When tetragonal Cd3GeHgTe6 in P-421m is calculated with HSE06 hybrid DFT, the net magnetic moment is 0.00 μB per atom.
We ran r2SCAN meta-GGA on orthorhombic B2IrLaRu2 in Cmmm and found that its net magnetic moment is 0.00 μB per atom.
We ran HSE06 hybrid DFT on beta-CCuNS in R3m and found that its net magnetic moment is 0.00 μB per atom.
When trigonal Ba2H3I in P-3m1 is calculated with r2SCAN meta-GGA, the net magnetic moment is 0.00 μB per atom.
When hexagonal HSSm in P63/mmc is calculated with r2SCANh (remark: 4f moments left out), the net magnetic moment is 0.00 μB per atom.
We ran r2SCAN+rVV10 on tetragonal CsMnP in P4/nmm and found that its net magnetic moment is 0.00 μB per atom.
When NdOs3IrSb12 in R-3 is calculated with r2SCAN meta-GGA (remark: 4f moments left out), the net magnetic moment is 0.00 μB per atom.
When SiPS in Pbam is calculated with r2SCAN meta-GGA, the net magnetic moment is 0.00 μB per atom.
We ran r2SCAN meta-GGA on SrCaO2 in P4/mmm and found that its net magnetic moment is 0.00 μB per atom.
We ran optB86b-vdW on rhombohedral BrHfS in R3m (remark: the magnetic order is undecided) and found that its net magnetic moment is 0.17 μB per atom.
We ran r2SCAN meta-GGA on hexagonal IrTc7 in P-6m2 and found that its net magnetic moment is 0.00 μB per atom.
When tetragonal YOCl in P4/nmm is calculated with r2SCAN meta-GGA, the net magnetic moment is 0.00 μB per atom.
We ran r2SCAN meta-GGA on cubic AlCo3Fe4 in Im-3m and found that its net magnetic moment is 2.12 μB per atom.
When rhombohedral Al4Cu2Li in R-3m is calculated with r2SCAN meta-GGA, the net magnetic moment is 0.00 μB per atom.
When orthorhombic Cr3N in C2221 is calculated with r2SCAN meta-GGA, the net magnetic moment is 0.00 μB per atom.
We ran r2SCAN+U on trigonal O38TiW18 in P3 and found that its net magnetic moment is 0.00 μB per atom.
When tetragonal NiO5Sr2Ti in P4/mmm is calculated with r2SCAN+rVV10, the net magnetic moment is 0.00 μB per atom.
When SrGe3Si4 in P-3m1 is calculated with r2SCAN meta-GGA, the net magnetic moment is 0.00 μB per atom.
We ran r2SCAN meta-GGA on tetragonal Ag3Cd4Nb7Ti2 in P4/mmm and found that its net magnetic moment is 0.00 μB per atom.
When tetragonal F5Rb2Ti in P4/mmm is calculated with r2SCAN+rVV10 (remark: the magnetic order is undecided), the net magnetic moment is 0.12 μB per atom.
When tetragonal Cd4GaHg2Li in I4/mcm is calculated with r2SCAN meta-GGA, the net magnetic moment is 0.00 μB per atom.
We ran r2SCAN meta-GGA on hexagonal Zn3Zr4 in P6/mmm (remark: the magnetic order is undecided) and found that its net magnetic moment is 0.00 μB per atom.
When Pb3O2Br2 in Pnma is calculated with r2SCAN+rVV10, the net magnetic moment is 0.00 μB per atom.
We ran HSE06 hybrid DFT on monoclinic O8Sr3Ta2 in C2/c and found that its net magnetic moment is 0.00 μB per atom.
When cubic BeCo2Fe in Fm-3m is calculated with r2SCAN meta-GGA, the net magnetic moment is 1.27 μB per atom.
We ran r2SCAN+U+rVV10 on Cu(BF4)F in P4/n and found that its net magnetic moment is 0.00 μB per atom.
When Pb5Bi4Sn2Te13 in P-1 is calculated with r2SCAN meta-GGA, the net magnetic moment is 0.00 μB per atom.
We ran r2SCAN meta-GGA on monoclinic HfMo4N8Zn2 in P2/m and found that its net magnetic moment is 0.00 μB per atom.
When BeSiB2N4 in Pmn21 is calculated with HSE06 hybrid DFT, the net magnetic moment is 0.00 μB per atom.
We ran r2SCAN meta-GGA on tetragonal C3LiN15Na8 in P4/mmm and found that its net magnetic moment is 0.00 μB per atom.
We ran r2SCAN+rVV10 on MoS4 in P2/m and found that its net magnetic moment is 0.00 μB per atom.
We ran r2SCAN+rVV10 on trigonal Br2NiPtS2 in P-3m1 (remark: the magnetic order is undecided) and found that its net magnetic moment is 0.33 μB per atom.